the RPA on the spins' coupling (on r²SCAN+U's orbitals) gives MoCrO3 (R-3) an E_AFM − E_FM (RPA) of -298 meV per magnetic atom.
r²SCAN predicts that ReZrSi (P4/nmm) has a formation energy per atom of -0.59 eV/atom.
r²SCAN+rVV10 predicts that NbRhF8 (P21/c) has a net magnetization of 0.00 μB per atom.
r²SCAN+U+rVV10 predicts that Ni2Fe10O21Se2 (R-3c) has a shear modulus of 72 GPa and an elastic modulus (E) of 186 GPa.